Simulation summary

We ran DFT-r2SCAN on SmN in No. 225 and found that its samarium 5d occupation number per atom is 1.5, its barycentre of the filled part of the Sm 5d band referenced to the valence band edge Ev is -1.83 eV, its nitrogen 2p occupation number per atom is 4.1 and its barycentre of the filled part of the N 2p band referenced to the valence band edge Ev is -1.63 eV.

We ran r2SCAN+rVV10 on BiHgBr₅ in No. 15 and found that its bismuth 6s occupation number per atom is 2.0, its barycentre of the filled part of the Bi 6s band referenced to the valence band edge Ev is -9.69 eV, its bismuth 6p occupation number per atom is 2.0, its mercury 5d occupation number per atom is 10, its barycentre of the filled part of the Hg 5d band referenced to the valence band edge Ev is -5.91 eV and its bromine 4p occupation number per atom is 5.4.

We ran DFT-r2SCAN on La5AgPb3 in P63/mcm and found that its lanthanum 5d occupation number per atom is 2.1, its centroid of the occupied La 5d PDOS (EF = 0) is -1.45 eV, its lanthanum 4f occupation number per atom is 0.1, its centroid of the occupied La 4f PDOS (EF = 0) is -1.06 eV, its silver 4d occupation number per atom is 9.8 and its centroid of the occupied Ag 4d PDOS (EF = 0) is -5.11 eV.

We ran r2SCAN+U on RaSr₂CoO₅ in No. 140 and found that its cobalt 3d occupation number per atom is 6.7, its barycentre of the filled part of the Co 3d band referenced to the valence band edge Ev is -5.97 eV, its oxygen 2p occupation number per atom is 5.2 and its barycentre of the filled part of the O 2p band referenced to the valence band edge Ev is -2.58 eV.

We ran DFT-r2SCAN on Zr₄RhN₂ in No. 63 and found that its zirconium 4d occupation number per atom is 2.7, its centroid of the occupied Zr 4d PDOS (EF = 0) is -2.66 eV, its rhodium 4d occupation number per atom is 8.2, its centroid of the occupied Rh 4d PDOS (EF = 0) is -3.15 eV, its nitrogen 2p occupation number per atom is 4.1 and its centroid of the occupied N 2p PDOS (EF = 0) is -4.83 eV.

When La2InGaO6 in P21/c is calculated with DFT-r2SCAN, the lanthanum 5d occupation number per atom is 1.1, the barycentre of the filled part of the La 5d band referenced to the valence band edge Ev is -2.07 eV, the lanthanum 4f occupation number per atom is 0.2, the barycentre of the filled part of the La 4f band referenced to the valence band edge Ev is -1.27 eV, the indium 5s occupation number per atom is 0.5 and the barycentre of the filled part of the In 5s band referenced to the valence band edge Ev is -4.82 eV.

We ran r2SCAN+rVV10 on C14H12ClNO3 in P-1 and found that its carbon 2p occupation number per atom is 2.7, its barycentre of the filled part of the C 2p band referenced to the valence band edge Ev is -5.04 eV, its hydrogen 1s occupation number per atom is 0.7, its barycentre of the filled part of the H 1s band referenced to the valence band edge Ev is -5.55 eV, its oxygen 2p occupation number per atom is 4.5 and its barycentre of the filled part of the O 2p band referenced to the valence band edge Ev is -3.68 eV.

We ran DFT-r2SCAN on Cu₂FeSiSe₄ in No. 121 and found that its copper 3d occupation number per atom is 9.8, its barycentre of the filled part of the Cu 3d band referenced to the valence band edge Ev is -1.88 eV, its iron 3d occupation number per atom is 6.4, its barycentre of the filled part of the Fe 3d band referenced to the valence band edge Ev is -2.95 eV, its silicon 3p occupation number per atom is 2.3 and its selenium 4p occupation number per atom is 4.7.

We ran DFT-r2SCAN on KBaSiO₃(OH) in No. 4 and found that its potassium 3p occupation number per atom is 6.0, its barycentre of the filled part of the K 3p band referenced to the valence band edge Ev is -12.02 eV, its barium 5p occupation number per atom is 5.9, its barycentre of the filled part of the Ba 5p band referenced to the valence band edge Ev is -10.36 eV, its hydrogen 1s occupation number per atom is 0.4 and its barycentre of the filled part of the H 1s band referenced to the valence band edge Ev is -6.78 eV.

When C32H30Fe2N4O2 in P-1 is calculated with r2SCAN+rVV10, the nitrogen 2p occupation number per atom is 3.2, the barycentre of the filled part of the N 2p band referenced to the valence band edge Ev is -5.36 eV, the hydrogen 1s occupation number per atom is 0.7, the barycentre of the filled part of the H 1s band referenced to the valence band edge Ev is -6.70 eV, the iron 3d occupation number per atom is 6.7 and the barycentre of the filled part of the Fe 3d band referenced to the valence band edge Ev is -0.60 eV.

We ran r2SCAN+rVV10 on C₁₂H₉CdN₃O₄ in No. 2 and found that its nitrogen 2p occupation number per atom is 3.3, its barycentre of the filled part of the N 2p band referenced to the valence band edge Ev is -4.54 eV, its hydrogen 1s occupation number per atom is 0.7 and its barycentre of the filled part of the H 1s band referenced to the valence band edge Ev is -5.71 eV.

We ran r2SCAN+rVV10 on C₁₅H₂₀O₂ in No. 9 and found that its carbon 2p occupation number per atom is 2.9, its barycentre of the filled part of the C 2p band referenced to the valence band edge Ev is -4.48 eV, its hydrogen 1s occupation number per atom is 0.7, its barycentre of the filled part of the H 1s band referenced to the valence band edge Ev is -4.68 eV, its oxygen 2p occupation number per atom is 4.6 and its barycentre of the filled part of the O 2p band referenced to the valence band edge Ev is -3.45 eV.